Crystal, Space group, Method, Shear modulus [GPa], Young's modulus [GPa], Poisson ratio, Density [g/cm³], Hydrostatic bulk modulus [GPa], Universal anisotropy index
magnesium niobium iridium antimonide (MgNb2Ir3Sb3), Cc, r2SCAN meta-GGA, 72.5, 189, 0.31, 10.6, 163, 0.05